1. In2Bi4S9 (space group P-3c1), electrons in the conduction band: HSE06 + spin-orbit coupling thermoelectric power at 300 K and a carrier density of 1e+18 cm⁻³ -375 μV/K, thermoelectric power at 300 K and a carrier density of 1e+19 cm⁻³ -187 μV/K, thermoelectric power at 300 K and a carrier density of 1e+20 cm⁻³ -56 μV/K, thermoelectric power at 300 K and a carrier density of 1e+21 cm⁻³ -40 μV/K
2. ScBa2SbO6 (space group Fm-3m), hole carriers: r2SCAN + spin-orbit coupling thermoelectric power at 300 K and a carrier density of 1e+18 cm⁻³ 740 μV/K, thermoelectric power at 300 K and a carrier density of 1e+19 cm⁻³ 542 μV/K, thermoelectric power at 300 K and a carrier density of 1e+20 cm⁻³ 345 μV/K, thermoelectric power at 300 K and a carrier density of 1e+21 cm⁻³ 159 μV/K
3. CuAlSnS4 (space group Imma), electrons: r2SCAN + spin-orbit coupling (remark: The undoped crystal's own electrons and holes change the coefficient by 10 μV/K or more up to 10¹⁹ per cm³ at 900 K, and the second set's often at heavier doping and lower temperature too. Those values hang on the gap, and on giving electrons and holes the same relaxation time. r2SCAN usually makes a gap too narrow. HSE06 gives these bands a gap of 1.46 eV) thermoelectric power at 300 K and a carrier density of 1e+18 cm⁻³ -522 μV/K, thermoelectric power at 300 K and a carrier density of 1e+19 cm⁻³ -325 μV/K, thermoelectric power at 300 K and a carrier density of 1e+20 cm⁻³ -139 μV/K, thermoelectric power at 300 K and a carrier density of 1e+21 cm⁻³ -31 μV/K
4. MoO3 (space group Pna21), hole carriers: r2SCAN + spin-orbit coupling thermoelectric power at 300 K and a carrier density of 1e+18 cm⁻³ 788 μV/K, thermoelectric power at 300 K and a carrier density of 1e+19 cm⁻³ 589 μV/K, thermoelectric power at 300 K and a carrier density of 1e+20 cm⁻³ 393 μV/K, thermoelectric power at 300 K and a carrier density of 1e+21 cm⁻³ 204 μV/K
5. ZrTe3 (space group P21/m), electrons in the conduction band: r2SCAN + spin-orbit coupling (remark: The undoped crystal's own electrons and holes change the coefficient by 10 μV/K or more up to 10²¹ per cm³ at 300 K, up to 10²¹ at 600 K and up to 10²¹ at 900 K, and the second set's often at heavier doping and lower temperature too. Those values hang on the overlap, and on giving electrons and holes the same relaxation time. r2SCAN can close a real gap. HSE06 gives these bands no gap) thermoelectric power at 300 K and a carrier density of 1e+18 cm⁻³ -19 μV/K, thermoelectric power at 300 K and a carrier density of 1e+19 cm⁻³ -19 μV/K, thermoelectric power at 300 K and a carrier density of 1e+20 cm⁻³ -18 μV/K, thermoelectric power at 300 K and a carrier density of 1e+21 cm⁻³ -10 μV/K
6. Sn2Ru3Nb2 (space group R3m), electrons in the conduction band: HSE06 + spin-orbit coupling thermoelectric power at 300 K and a carrier density of 1e+18 cm⁻³ -442 μV/K, thermoelectric power at 300 K and a carrier density of 1e+19 cm⁻³ -250 μV/K, thermoelectric power at 300 K and a carrier density of 1e+20 cm⁻³ -91 μV/K, thermoelectric power at 300 K and a carrier density of 1e+21 cm⁻³ -19 μV/K
7. AuAg2AsS4 (space group I-4), electrons in the conduction band: r2SCAN + spin-orbit coupling (remark: The undoped crystal's own electrons and holes change the coefficient by 10 μV/K or more up to 10¹⁸ per cm³ at 600 K and up to 10¹⁹ at 900 K, and the second set's often at heavier doping and lower temperature too. Those values hang on the gap, and on giving electrons and holes the same relaxation time. r2SCAN usually makes a gap too narrow. HSE06 gives these bands a gap of 0.83 eV) thermoelectric power at 300 K and a carrier density of 1e+18 cm⁻³ -181 μV/K, thermoelectric power at 300 K and a carrier density of 1e+19 cm⁻³ -67 μV/K, thermoelectric power at 300 K and a carrier density of 1e+20 cm⁻³ -26 μV/K
8. ordered In0.5Ga1.5O3 (space group P-1), hole carriers: r2SCAN + spin-orbit coupling (remark: The holes are so heavy that they may hop rather than move in bands, which the calculation assumes) thermoelectric power at 300 K and a carrier density of 1e+18 cm⁻³ 793 μV/K, thermoelectric power at 300 K and a carrier density of 1e+19 cm⁻³ 595 μV/K, thermoelectric power at 300 K and a carrier density of 1e+20 cm⁻³ 396 μV/K, thermoelectric power at 300 K and a carrier density of 1e+21 cm⁻³ 199 μV/K
9. BaHf(PO4)2 (space group P-3m1), electrons: HSE06 + spin-orbit coupling thermoelectric power at 300 K and a carrier density of 1e+18 cm⁻³ -457 μV/K, thermoelectric power at 300 K and a carrier density of 1e+19 cm⁻³ -264 μV/K, thermoelectric power at 300 K and a carrier density of 1e+20 cm⁻³ -102 μV/K, thermoelectric power at 300 K and a carrier density of 1e+21 cm⁻³ -21 μV/K
10. MgAs2O6 (space group P-31m), electrons in the conduction band: r2SCAN + spin-orbit coupling thermoelectric power at 300 K and a carrier density of 1e+18 cm⁻³ -374 μV/K, thermoelectric power at 300 K and a carrier density of 1e+19 cm⁻³ -186 μV/K, thermoelectric power at 300 K and a carrier density of 1e+20 cm⁻³ -56 μV/K
11. Ti3Pb2O8 (space group C2/m), hole carriers: r2SCAN + spin-orbit coupling thermoelectric power at 300 K and a carrier density of 1e+18 cm⁻³ 464 μV/K, thermoelectric power at 300 K and a carrier density of 1e+19 cm⁻³ 269 μV/K, thermoelectric power at 300 K and a carrier density of 1e+20 cm⁻³ 104 μV/K, thermoelectric power at 300 K and a carrier density of 1e+21 cm⁻³ 27 μV/K
12. CuLuSrS3 (space group Cmcm), electrons in the conduction band: HSE06 + spin-orbit coupling thermoelectric power at 300 K and a carrier density of 1e+18 cm⁻³ -423 μV/K, thermoelectric power at 300 K and a carrier density of 1e+19 cm⁻³ -231 μV/K, thermoelectric power at 300 K and a carrier density of 1e+20 cm⁻³ -78 μV/K
13. SnSr2Te2S2 (space group P21/m), electrons in the conduction band: r2SCAN + spin-orbit coupling (remark: The undoped crystal's own electrons and holes change the coefficient by 10 μV/K or more up to 10¹⁸ per cm³ at 600 K and up to 10¹⁹ at 900 K, and the second set's often at heavier doping and lower temperature too. Those values hang on the gap, and on giving electrons and holes the same relaxation time. r2SCAN usually makes a gap too narrow. HSE06 gives these bands a gap of 0.87 eV) thermoelectric power at 300 K and a carrier density of 1e+18 cm⁻³ -426 μV/K, thermoelectric power at 300 K and a carrier density of 1e+19 cm⁻³ -234 μV/K, thermoelectric power at 300 K and a carrier density of 1e+20 cm⁻³ -82 μV/K, thermoelectric power at 300 K and a carrier density of 1e+21 cm⁻³ -28 μV/K
14. Mg4P6N12Te (space group I-43m), electrons in the conduction band: r2SCAN + spin-orbit coupling thermoelectric power at 300 K and a carrier density of 1e+18 cm⁻³ -407 μV/K, thermoelectric power at 300 K and a carrier density of 1e+19 cm⁻³ -225 μV/K, thermoelectric power at 300 K and a carrier density of 1e+20 cm⁻³ -114 μV/K, thermoelectric power at 300 K and a carrier density of 1e+21 cm⁻³ -41 μV/K
15. BaB2S4 (space group Cc), hole carriers: r2SCAN + spin-orbit coupling thermoelectric power at 300 K and a carrier density of 1e+18 cm⁻³ 704 μV/K, thermoelectric power at 300 K and a carrier density of 1e+19 cm⁻³ 506 μV/K, thermoelectric power at 300 K and a carrier density of 1e+20 cm⁻³ 312 μV/K, thermoelectric power at 300 K and a carrier density of 1e+21 cm⁻³ 137 μV/K
16. malayaite (SnCaSiO5), electrons in the conduction band: r2SCAN + spin-orbit coupling thermoelectric power at 300 K and a carrier density of 1e+18 cm⁻³ -388 μV/K, thermoelectric power at 300 K and a carrier density of 1e+19 cm⁻³ -199 μV/K, thermoelectric power at 300 K and a carrier density of 1e+20 cm⁻³ -62 μV/K
17. TaCu3Se2S2 (space group Cmm2), hole carriers: HSE06 + spin-orbit coupling thermoelectric power at 300 K and a carrier density of 1e+18 cm⁻³ 460 μV/K, thermoelectric power at 300 K and a carrier density of 1e+19 cm⁻³ 271 μV/K, thermoelectric power at 300 K and a carrier density of 1e+20 cm⁻³ 143 μV/K, thermoelectric power at 300 K and a carrier density of 1e+21 cm⁻³ 70 μV/K
18. PdZnBi2O6 (space group R3), electrons in the conduction band: r2SCAN + spin-orbit coupling (remark: The undoped crystal's own electrons and holes change the coefficient by 10 μV/K or more up to 10¹⁹ per cm³ at 900 K, and the second set's often at heavier doping and lower temperature too. Those values hang on the gap, and on giving electrons and holes the same relaxation time. r2SCAN usually makes a gap too narrow. HSE06 gives these bands a gap of 1.74 eV) thermoelectric power at 300 K and a carrier density of 1e+18 cm⁻³ -542 μV/K, thermoelectric power at 300 K and a carrier density of 1e+19 cm⁻³ -345 μV/K, thermoelectric power at 300 K and a carrier density of 1e+20 cm⁻³ -160 μV/K, thermoelectric power at 300 K and a carrier density of 1e+21 cm⁻³ -44 μV/K
19. LaBN2 (space group P-1), hole carriers: r2SCAN + spin-orbit coupling thermoelectric power at 300 K and a carrier density of 1e+18 cm⁻³ 624 μV/K, thermoelectric power at 300 K and a carrier density of 1e+19 cm⁻³ 427 μV/K, thermoelectric power at 300 K and a carrier density of 1e+20 cm⁻³ 239 μV/K, thermoelectric power at 300 K and a carrier density of 1e+21 cm⁻³ 91 μV/K
20. ordered SrHf0.5Zr0.5O3 (space group Fm-3m), hole carriers: HSE06 + spin-orbit coupling thermoelectric power at 300 K and a carrier density of 1e+18 cm⁻³ 724 μV/K, thermoelectric power at 300 K and a carrier density of 1e+19 cm⁻³ 526 μV/K, thermoelectric power at 300 K and a carrier density of 1e+20 cm⁻³ 330 μV/K, thermoelectric power at 300 K and a carrier density of 1e+21 cm⁻³ 150 μV/K
21. ordered Ga0.875Al0.125P (space group F-43m), hole carriers: r2SCAN + spin-orbit coupling thermoelectric power at 300 K and a carrier density of 1e+18 cm⁻³ 523 μV/K, thermoelectric power at 300 K and a carrier density of 1e+19 cm⁻³ 328 μV/K, thermoelectric power at 300 K and a carrier density of 1e+20 cm⁻³ 159 μV/K, thermoelectric power at 300 K and a carrier density of 1e+21 cm⁻³ 45 μV/K
22. Zr2Pd2InBi (space group I-42d), holes: r2SCAN + spin-orbit coupling (remark: The undoped crystal's own electrons and holes change the coefficient by 10 μV/K or more up to 10¹⁹ per cm³ at 600 K and up to 10²⁰ at 900 K, and the second set's often at heavier doping and lower temperature too. Those values, of which some even have their sign reversed, hang on the gap, and on giving electrons and holes the same relaxation time. HSE06 gives these bands a gap of 0.56 eV) thermoelectric power at 300 K and a carrier density of 1e+18 cm⁻³ 589 μV/K, thermoelectric power at 300 K and a carrier density of 1e+19 cm⁻³ 392 μV/K, thermoelectric power at 300 K and a carrier density of 1e+20 cm⁻³ 205 μV/K, thermoelectric power at 300 K and a carrier density of 1e+21 cm⁻³ 69 μV/K
23. C8H4O4Sn (space group C2), electrons in the conduction band: HSE06 + spin-orbit coupling thermoelectric power at 300 K and a carrier density of 1e+18 cm⁻³ -654 μV/K, thermoelectric power at 300 K and a carrier density of 1e+19 cm⁻³ -456 μV/K, thermoelectric power at 300 K and a carrier density of 1e+20 cm⁻³ -258 μV/K, thermoelectric power at 300 K and a carrier density of 1e+21 cm⁻³ -62 μV/K
24. C16H24AgKN4O12 (space group I4/m), hole carriers: r2SCAN + spin-orbit coupling (remark: The holes are so heavy that they may hop rather than move in bands, which the calculation assumes) thermoelectric power at 300 K and a carrier density of 1e+18 cm⁻³ 682 μV/K, thermoelectric power at 300 K and a carrier density of 1e+19 cm⁻³ 483 μV/K, thermoelectric power at 300 K and a carrier density of 1e+20 cm⁻³ 284 μV/K, thermoelectric power at 300 K and a carrier density of 1e+21 cm⁻³ 77 μV/K
25. Al4CO4 (space group Cmc21), hole carriers: HSE06 + spin-orbit coupling (remark: The holes are so heavy that they may hop rather than move in bands, which the calculation assumes) thermoelectric power at 300 K and a carrier density of 1e+18 cm⁻³ 814 μV/K, thermoelectric power at 300 K and a carrier density of 1e+19 cm⁻³ 615 μV/K, thermoelectric power at 300 K and a carrier density of 1e+20 cm⁻³ 417 μV/K, thermoelectric power at 300 K and a carrier density of 1e+21 cm⁻³ 217 μV/K
26. MgBa3Ge2 (space group Ibam), electrons in the conduction band: HSE06 + spin-orbit coupling thermoelectric power at 300 K and a carrier density of 1e+18 cm⁻³ -364 μV/K, thermoelectric power at 300 K and a carrier density of 1e+19 cm⁻³ -180 μV/K, thermoelectric power at 300 K and a carrier density of 1e+20 cm⁻³ -70 μV/K, thermoelectric power at 300 K and a carrier density of 1e+21 cm⁻³ -56 μV/K
27. orthorhombic K2SO4, hole carriers: r2SCAN + spin-orbit coupling (remark: The holes are so heavy that they may hop rather than move in bands, which the calculation assumes) thermoelectric power at 300 K and a carrier density of 1e+18 cm⁻³ 740 μV/K, thermoelectric power at 300 K and a carrier density of 1e+19 cm⁻³ 542 μV/K, thermoelectric power at 300 K and a carrier density of 1e+20 cm⁻³ 346 μV/K, thermoelectric power at 300 K and a carrier density of 1e+21 cm⁻³ 172 μV/K
28. stillwellite-type BaBPO5, electrons in the conduction band: r2SCAN + spin-orbit coupling thermoelectric power at 300 K and a carrier density of 1e+18 cm⁻³ -402 μV/K, thermoelectric power at 300 K and a carrier density of 1e+19 cm⁻³ -212 μV/K, thermoelectric power at 300 K and a carrier density of 1e+20 cm⁻³ -68 μV/K
29. ordered Mg0.4Cd0.2Zn0.4S (space group I-4m2), hole carriers: r2SCAN + spin-orbit coupling thermoelectric power at 300 K and a carrier density of 1e+18 cm⁻³ 642 μV/K, thermoelectric power at 300 K and a carrier density of 1e+19 cm⁻³ 445 μV/K, thermoelectric power at 300 K and a carrier density of 1e+20 cm⁻³ 250 μV/K, thermoelectric power at 300 K and a carrier density of 1e+21 cm⁻³ 88 μV/K
30. BeMgTe2 (space group P-4m2), hole carriers: HSE06 + spin-orbit coupling thermoelectric power at 300 K and a carrier density of 1e+18 cm⁻³ 395 μV/K, thermoelectric power at 300 K and a carrier density of 1e+19 cm⁻³ 214 μV/K, thermoelectric power at 300 K and a carrier density of 1e+20 cm⁻³ 106 μV/K, thermoelectric power at 300 K and a carrier density of 1e+21 cm⁻³ 41 μV/K
31. ordered W0.5Mo0.5Se0.5S1.5 (space group P3m1), electrons in the conduction band: r2SCAN + spin-orbit coupling (remark: The undoped crystal's own electrons and holes change the coefficient by 10 μV/K or more up to 10¹⁸ per cm³ at 900 K, and the second set's often at heavier doping and lower temperature too. Those values hang on the gap, and on giving electrons and holes the same relaxation time. r2SCAN usually makes a gap too narrow. HSE06 gives these bands a gap of 1.08 eV) thermoelectric power at 300 K and a carrier density of 1e+18 cm⁻³ -479 μV/K, thermoelectric power at 300 K and a carrier density of 1e+19 cm⁻³ -281 μV/K, thermoelectric power at 300 K and a carrier density of 1e+20 cm⁻³ -93 μV/K, thermoelectric power at 300 K and a carrier density of 1e+21 cm⁻³ -60 μV/K
32. β-CaB4O7, electrons in the conduction band: HSE06 + spin-orbit coupling thermoelectric power at 300 K and a carrier density of 1e+18 cm⁻³ -568 μV/K, thermoelectric power at 300 K and a carrier density of 1e+19 cm⁻³ -371 μV/K, thermoelectric power at 300 K and a carrier density of 1e+20 cm⁻³ -187 μV/K, thermoelectric power at 300 K and a carrier density of 1e+21 cm⁻³ -56 μV/K